First-principles data

Task: estimate the r2SCAN+rVV10//rev-vdW-DF2 result for the reaction Rh(acac)2* → Rh(CH3C(O)CHC(CH2)O)(acac)* + H* on Si-terminated MnP-type RhSi(011) (axes b < a < c) (acac: acetylacetonate) (remark: the same calculation in rev-vdW-DF2 missed its lab check).
Answer: forward activation barrier from the adsorbed reactant 0.74 eV

Q: What does r2SCAN+rVV10//rev-vdW-DF2 give for the decomposition of chemisorbed or physisorbed Ti(NH$_3$)Cl$_3$ to surface-bound Ti(NH$_2$)Cl$_3$ and H on N/Ti-terminated TiN(100) (remark: the same calculation in rev-vdW-DF2 missed its lab check)?
A: The forward activation barrier from the adsorbed reactant is 0.47 eV.

Q: What does RPBE//rev-vdW-DF2 give for the elementary step W(N(CH$_3$)$_2$)2* → W(N(CH$_3$)$_2$)* + N(CH$_3$)$_2$* on tungsten (110)?
A: The forward activation barrier from the adsorbed reactant is 1.35 eV.

Q: What does rev-vdW-DF2 give for the reaction Mo((CH3)3CN)2(N(CH3)2)* → Mo((CH3)3CN)(N(CH3)2)* + (CH3)3CN* on Mo(321) (remark: this method missed its lab check)?
A: The forward activation barrier from the adsorbed reactant is 0.44 eV.

Task: estimate the optB88-vdW//rev-vdW-DF2 result for the elementary step CF$_3$C(O)$_2$CHC(O)CF$_2$O* + * → CF$_3$C(O)$_2$CHC(O)CFO* + F* on Cu(111) (remark: the same calculation in rev-vdW-DF2 missed its lab check; the saddle is mainly another motion than the bond's breaking).
Answer: forward activation barrier from the adsorbed reactant 0.22 eV

Q: What does r2SCAN+rVV10//rev-vdW-DF2 give for the dissociation of adsorbed BH into adsorbed B and H on Ru(0001) (remark: the same calculation in rev-vdW-DF2 missed its lab check)?
A: The forward activation barrier from the adsorbed reactant is 0.20 eV.

Task: estimate the optB88-vdW//rev-vdW-DF2 result for the decomposition of chemisorbed or physisorbed CH$_3$NHCCH to surface-bound CH$_3$NCCH and H on Al/Co-terminated CoAl(110) (remark: the same calculation in rev-vdW-DF2 missed its lab check).
Answer: forward activation barrier from the adsorbed reactant 0.85 eV and apparent activation energy relative to the gas-phase reactant -2.33 eV

Task: estimate the r2SCAN+rVV10//rev-vdW-DF2 result for CH$_2$NCH(ad) → CH$_2$NC(ad) + H(ad) on β-Mo$_2$N(001) (Mo/N-terminated) (remark: the same calculation in rev-vdW-DF2 missed its lab check; the program warned about an electronic state).
Answer: forward activation barrier from the adsorbed reactant 0.56 eV

Task: estimate the r2SCAN+rVV10//rev-vdW-DF2 result for the dissociation of adsorbed SiClCH3 into adsorbed CH3 and SiCl on the Si-terminated TaSi2(10-12) surface (remark: the same calculation in rev-vdW-DF2 missed its lab check; a lower path, on which other bonds change too, may exist).
Answer: forward activation barrier from the adsorbed reactant 1.37 eV

Q: What does r2SCAN+rVV10//rev-vdW-DF2 give for CH$_3$CCC(CH$_3$)O(ads) → CH$_3$CCCCH$_3$(ads) + O(ads) on Al-terminated RuAl(100) (remark: the same calculation in rev-vdW-DF2 missed its lab check)?
A: The forward activation barrier from the adsorbed reactant is 0.95 eV and the apparent activation energy relative to the gas-phase reactant is -1.97 eV.

Q: What does RPBE//rev-vdW-DF2 give for the reaction AlH(CH3)2Cl* → AlH(CH3)2* + Cl* on Al-terminated Al3Ti(110)?
A: The forward activation barrier from the adsorbed reactant is 0.18 eV.

Task: estimate the r2SCAN+rVV10//rev-vdW-DF2 result for the reaction N2* → 2 N* on N-terminated ε-TaN(10-11) (remark: the same calculation in rev-vdW-DF2 missed its lab check).
Answer: forward activation barrier from the adsorbed reactant 1.09 eV and apparent activation energy relative to the gas-phase reactant -0.94 eV

Task: estimate the r2SCAN+rVV10//rev-vdW-DF2 result for C$_2$H$_4$* dissociation to CH$_2$CH* + H* on CH$_3$C/Rh(111) with 6.0 CH$_3$C species/nm² (slab area 1.01 × 10⁻¹⁴ cm² per cell) (remark: the same calculation in rev-vdW-DF2 missed its lab check on clean surfaces' barriers; the slab's lower magnetic state isn't used).
Answer: forward activation barrier from the adsorbed reactant 0.59 eV, reverse barrier referenced to the products adsorbed separately 0.74 eV and TS energy shift, covered minus clean surface, gas-referenced 0.48 eV

Task: estimate the RPBE//rev-vdW-DF2 result for TiF$_2$* → TiF* + F* on the Si/Ti-terminated C54-TiSi$_2$(131) surface (lattice parameters a < b < c) (remark: the saddle has no imaginary mode on a rigid slab; the surface itself rearranges).
Answer: forward activation barrier from the adsorbed reactant 1.21 eV

Q: What does rev-vdW-DF2 give for the dissociation of adsorbed SiCl$_2$N(CH$_3$)$_2$ to adsorbed N(CH$_3$)$_2$ and SiCl$_2$ on Si-terminated TiSi(210) (lattice constants b < c < a) (remark: this method missed its lab check)?
A: The forward activation barrier from the adsorbed reactant is 0.72 eV.

Q: What does RPBE//rev-vdW-DF2 give for the dissociation of adsorbed SiClCH3 into adsorbed SiCH3 and Cl on Ir(111)?
A: The forward activation barrier from the adsorbed reactant is 0.17 eV.

Task: estimate the r2SCAN+rVV10//rev-vdW-DF2 result for *Al(CH$_3$O)(CH$_3$) → *Al(CH$_3$O) + *CH$_3$ on the Al-terminated (110) facet of Al$_3$Ta (remark: the same calculation in rev-vdW-DF2 missed its lab check).
Answer: forward activation barrier from the adsorbed reactant 1.09 eV

Task: estimate the r2SCAN+rVV10//rev-vdW-DF2 result for the reaction HCOO* → CO2* + H* on Co(0001) (remark: the same calculation in rev-vdW-DF2 missed its lab check).
Answer: forward activation barrier from the adsorbed reactant 0.90 eV

Q: What does rev-vdW-DF2 give for the MoSi$_2$(10$\bar{1}$1) surface reaction SiCl$_2$I* → SiCl$_2$* + I* (hexagonal crystal structure, Si-terminated slab) (remark: this method missed its lab check; the surface itself rearranges)?
A: The forward activation barrier from the adsorbed reactant is 0.11 eV.

Task: estimate the RPBE//rev-vdW-DF2 result for loss of one Cl atom from adsorbed CH$_3$Cl to the surface, forming CH$_3$* and Cl*, on Si-terminated WSi$_2$(112) in the tetragonal phase.
Answer: forward activation barrier from the adsorbed reactant 0.71 eV and apparent activation energy relative to the gas-phase reactant 0.79 eV

Task: estimate the RPBE//rev-vdW-DF2 result for the reaction Al(EtCp)* → Al* + (EtCp)* on Al/Ir-terminated IrAl(110) (remark: the saddle has no imaginary mode on a rigid slab).
Answer: forward activation barrier from the adsorbed reactant 1.77 eV and apparent activation energy relative to the gas-phase reactant -0.85 eV

Q: What does r2SCAN+rVV10//rev-vdW-DF2 give for SiBr$_3$N(CH$_3$)$_2$(ads) → SiBr$_2$N(CH$_3$)$_2$(ads) + Br(ads) on Si-terminated NbSi$_2$(10$\bar{1}$2) (remark: the same calculation in rev-vdW-DF2 missed its lab check)?
A: The forward activation barrier from the adsorbed reactant is 0.45 eV and the apparent activation energy relative to the gas-phase reactant is -0.35 eV.

Q: What does optB88-vdW//rev-vdW-DF2 give for *CF$_3$CCHC(CF$_3$)O → *CF$_3$CCHC(CF$_2$)O + *F on theta-CuAl$_2$(001) (Al-terminated) (remark: the same calculation in rev-vdW-DF2 missed its lab check; the surface itself rearranges)?
A: The forward activation barrier from the adsorbed reactant is 0.40 eV.

Task: estimate the optB88-vdW//rev-vdW-DF2 result for the decomposition of chemisorbed or physisorbed CH$_2$N to surface-bound CH$_2$ and N on Co/Si-terminated CoSi(100) (remark: the same calculation in rev-vdW-DF2 missed its lab check).
Answer: forward activation barrier from the adsorbed reactant 1.40 eV